compound	case	theory	remark	result
indium gallium oxide (amorphous, 3 In per 1 Ga)	O atom (bonded to 2 In and 1 Ga; to 3 In and 1 Ga without the defect; 2.47 Å from the defect) at an O vacancy (charge +2; the missing O was bonded to 3 In and 1 Ga; nearest metals In at 2.2 Å, Ga at 2.3 Å, In at 2.3 Å, In at 2.8 Å and Ga at 3.1 Å)	r2SCAN	not checked against measurements; a learned potential made the glass; without the cell's charged background, about 0.2 eV higher per unit of positive charge; with the core hole its sign may differ	initial-state contribution to the O 1s binding energy shift from the average over O atoms in the defect-free film 0.21 eV; O 1s binding energy shift in the initial-state approximation, relative to the same atom without the defect 0.55 eV
glassy In₂O₃	O atom (bonded to 4 In; 2.60 Å from the defect) at an O vacancy holding one H (charge -1; as H on metal; the missing O was bonded to 3 In; nearest metals In at 1.8 Å, In at 1.9 Å, In at 2.2 Å, In at 3.5 Å and In at 3.5 Å)	r2SCAN	not checked against measurements; a learned potential made the glass; it may ionize in a larger cell; metals trap two of the electrons, and in HSE06 such forms are almost never as stable as charge +1; without the cell's charged background, about 0.2 eV higher per unit of positive charge; with the core hole its sign may differ	initial-state contribution to the O 1s binding energy shift from the average over O atoms in the defect-free film 0.00 eV; O 1s binding energy shift in the initial-state approximation, relative to the same atom without the defect -0.05 eV
indium zinc oxide (amorphous, 5 In per 1 Zn)	O atom (bonded to 3 In and 1 Zn; 3.48 Å from the defect) at interstitial H (charge -1; as H on metal; nearest metals In at 1.9 Å, In at 1.9 Å, Zn at 2.8 Å, Zn at 2.9 Å and In at 3.1 Å)	r2SCAN	not checked against measurements; a learned potential made the glass; usually not the lowest form at this charge; includes a lasting rearrangement of the glass; without the cell's charged background, about 0.2 eV higher per unit of positive charge; with the core hole its sign may differ	initial-state contribution to the O 1s binding energy shift from the average over O atoms in the defect-free film 0.43 eV; O 1s binding energy shift in the initial-state approximation, relative to the same atom without the defect 0.08 eV
indium gallium oxide (amorphous, 1 In per 2 Ga)	O atom (bonded to 2 In and 1 Ga; 2.81 Å from the defect) at an O vacancy (charge 0; the missing O was bonded to 1 In and 2 Ga; nearest metals Ga at 1.6 Å, Ga at 1.8 Å, In at 2.2 Å, Ga at 3.2 Å and Ga at 3.5 Å)	r2SCAN	not checked against measurements; a learned potential made the glass; with the core hole its sign may differ	initial-state contribution to the O 1s binding energy shift from the average over O atoms in the defect-free film -0.17 eV; O 1s binding energy shift in the initial-state approximation, relative to the same atom without the defect 0.21 eV
amorphous In-Ga-Zn oxide (In:Ga:Zn = 4:1:1)	O atom (bonded to 3 In and 1 Zn; 2.82 Å from the defect) at an O vacancy (charge 0; the missing O was bonded to 2 In, 1 Ga and 1 Zn; nearest metals Ga at 1.3 Å, In at 2.0 Å, In at 2.4 Å, Zn at 2.5 Å and In at 3.5 Å)	r2SCAN	not checked against measurements; a learned potential made the glass; with the core hole its sign may differ	initial-state contribution to the O 1s binding energy shift from the average over O atoms in the defect-free film -0.12 eV; O 1s binding energy shift in the initial-state approximation, relative to the same atom without the defect 0.00 eV
a-HfO₂ on a-InGa₃Zn₂O₈	model's only O atom bonded to three Ga and one Hf in the amorphous InGa3Zn2O8 in a stack	PBEsol on HSE06 geometries	atoms' shifts narrowly missed their lab check; one small model of the interface	initial-state XPS shift of the O 1s line relative to its mean position within the amorphous InGa₃Zn₂O₈ -0.47 eV
amorphous In-Ga oxide (In:Ga = 2:1)	O atom (bonded to 2 In and 1 Ga; 3.64 Å from the defect) at an O vacancy holding two H (charge +2; as one H on metal and a hydroxyl; the missing O was bonded to 3 In and 1 Ga; nearest metals In at 2.1 Å, Ga at 2.1 Å, In at 2.4 Å, In at 2.6 Å and In at 3.3 Å)	r2SCAN	not checked against measurements; a learned potential made the glass; without the cell's charged background, about 0.2 eV higher per unit of positive charge; with the core hole its sign may differ	initial-state contribution to the O 1s binding energy shift from the average over O atoms in the defect-free film 0.14 eV; O 1s binding energy shift in the initial-state approximation, relative to the same atom without the defect 0.12 eV
In-Ga-Zn oxide (amorphous, 1:3:6 metal atomic ratio)	O atom (of a hydroxyl; neighbours Zn at 2.00 Å (which has 4 O), Zn at 2.12 Å (5 O), Zn at 2.19 Å (5 O); H at 0.990 Å; 0.99 Å from the defect) at interstitial H (charge +1; as a hydroxyl; nearest metals Zn at 2.4 Å, Zn at 2.5 Å, Zn at 2.6 Å, Zn at 2.8 Å and Zn at 2.9 Å)	r2SCAN	not checked against measurements; a learned potential made the glass; includes a lasting rearrangement of the glass; without the cell's charged background, about 0.2 eV higher per unit of positive charge; with the core hole its sign may differ	initial-state contribution to the O 1s binding energy shift from the average over O atoms in the defect-free film 0.81 eV; O 1s binding energy shift in the initial-state approximation, relative to the same atom without the defect 0.57 eV
In-Ga-Zn oxide (amorphous, 1:3:2 metal atomic ratio)	O atom (bonded to 1 Ga and 3 Zn; 3.47 Å from the defect) at interstitial H (charge +1; as a hydroxyl; nearest metals Ga at 2.4 Å, Zn at 2.5 Å, Zn at 2.8 Å, Zn at 2.9 Å and Zn at 2.9 Å)	r2SCAN	not checked against measurements; a learned potential made the glass; without the cell's charged background, about 0.2 eV higher per unit of positive charge; with the core hole its sign may differ	initial-state contribution to the O 1s binding energy shift from the average over O atoms in the defect-free film 0.10 eV; O 1s binding energy shift in the initial-state approximation, relative to the same atom without the defect 0.04 eV
glassy InGaZnO₄	O atom (bonded to 1 In, 1 Ga and 2 Zn; 3.44 Å from the defect) at an O vacancy (charge +2; the missing O was bonded to 2 In, 1 Ga and 1 Zn; nearest metals Zn at 2.5 Å, In at 2.5 Å, Ga at 2.7 Å, In at 2.8 Å and Zn at 3.1 Å)	r2SCAN	not checked against measurements; a learned potential made the glass; without the cell's charged background, about 0.2 eV higher per unit of positive charge; with the core hole its sign may differ	initial-state contribution to the O 1s binding energy shift from the average over O atoms in the defect-free film -0.01 eV; O 1s binding energy shift in the initial-state approximation, relative to the same atom without the defect 0.17 eV
amorphous In-Ga-Zn oxide (In:Ga:Zn = 1:1:2)	O atom (bonded to 1 In and 3 Zn; 3.00 Å from the defect) at interstitial H (charge -1; as H on metal; nearest metals In at 1.8 Å, In at 1.9 Å, Zn at 2.2 Å, Zn at 2.9 Å and Zn at 3.2 Å)	r2SCAN	not checked against measurements; a learned potential made the glass; usually not the lowest form at this charge; includes a lasting rearrangement of the glass; without the cell's charged background, about 0.2 eV higher per unit of positive charge; with the core hole its sign may differ	initial-state contribution to the O 1s binding energy shift from the average over O atoms in the defect-free film -0.06 eV; O 1s binding energy shift in the initial-state approximation, relative to the same atom without the defect 0.03 eV
In-Ga-Zn oxide (amorphous, 5:1:6 metal atomic ratio)	O atom (neighbours Zn at 1.96 Å (which has 3 O), Zn at 1.97 Å (4 O), In at 2.11 Å (5 O), In at 2.16 Å (5 O); 2.71 Å from the defect) at an O vacancy (charge 0; the missing O was bonded to 2 In and 2 Zn; nearest metals Zn at 1.7 Å, In at 1.8 Å, In at 2.0 Å, Zn at 2.4 Å and Zn at 3.1 Å)	r2SCAN	not checked against measurements; a learned potential made the glass; with the core hole its sign may differ	initial-state contribution to the O 1s binding energy shift from the average over O atoms in the defect-free film 0.89 eV; O 1s binding energy shift in the initial-state approximation, relative to the same atom without the defect 0.20 eV
In-Ga-Zn oxide (amorphous, 1:1:4 metal atomic ratio)	O vacancy (charge +2)	r2SCAN	not checked against measurements; a learned potential made the glass; without the cell's charged background, about 0.2 eV higher per unit of positive charge; with the core hole its sign may differ; some sites include a lasting rearrangement of the glass	initial-state O 1s core-electron binding energy shift (ΔCEBE) from the same atoms in the defect-free host, averaged over O within 4 Å of the defect, mean of 16 sites sampled 0.18 eV; defect-induced change in the average initial-state 1s binding energy of the same oxygen atoms within 4 Å of the defect (minimum across 16 sites) -0.06 eV; initial-state O 1s ⟨EB(with defect) − EB(without defect)⟩ over the same O atoms within 4 Å of the defect (maximum of 16 sites) 0.33 eV
In-Ga-Zn oxide (amorphous, 2:2:1 metal atomic ratio)	O atom (bonded to 2 In and 1 Ga; 3.13 Å from the defect) at interstitial H (charge -1; as a hydroxyl; nearest metals Zn at 2.4 Å, Zn at 2.5 Å, In at 2.8 Å, In at 2.9 Å and In at 2.9 Å)	r2SCAN	not checked against measurements; a learned potential made the glass; metals trap two of the electrons, and in HSE06 such forms are almost never as stable as charge +1; includes a lasting rearrangement of the glass; without the cell's charged background, about 0.2 eV higher per unit of positive charge; with the core hole its sign may differ	initial-state contribution to the O 1s binding energy shift from the average over O atoms in the defect-free film 0.10 eV; O 1s binding energy shift in the initial-state approximation, relative to the same atom without the defect -0.19 eV
In-Ga-Zn oxide (amorphous, 3:1:2 metal atomic ratio)	O atom (bonded to 2 In, 1 Ga and 1 Zn; 3.18 Å from the defect) at an O vacancy holding one H (charge -1; as H on metal; the missing O was bonded to 4 In; nearest metals In at 1.9 Å, In at 2.0 Å, In at 2.3 Å, In at 2.3 Å and Ga at 3.5 Å)	r2SCAN	not checked against measurements; a learned potential made the glass; metals trap two of the electrons, and in HSE06 such forms are almost never as stable as charge +1; without the cell's charged background, about 0.2 eV higher per unit of positive charge; with the core hole its sign may differ	initial-state contribution to the O 1s binding energy shift from the average over O atoms in the defect-free film 0.23 eV; O 1s binding energy shift in the initial-state approximation, relative to the same atom without the defect 0.16 eV
In-Ga-Zn oxide (amorphous, 3:1:1 metal atomic ratio)	O atom (bonded to 3 In and 1 Ga; 2.99 Å from the defect) at interstitial H (charge -1; as a hydroxyl; nearest metals In at 2.5 Å, In at 2.6 Å, In at 2.7 Å, Zn at 2.8 Å and In at 2.8 Å)	r2SCAN	not checked against measurements; a learned potential made the glass; metals trap two of the electrons, and in HSE06 such forms are almost never as stable as charge +1; includes a lasting rearrangement of the glass; without the cell's charged background, about 0.2 eV higher per unit of positive charge; with the core hole its sign may differ	initial-state contribution to the O 1s binding energy shift from the average over O atoms in the defect-free film 0.01 eV; O 1s binding energy shift in the initial-state approximation, relative to the same atom without the defect -0.27 eV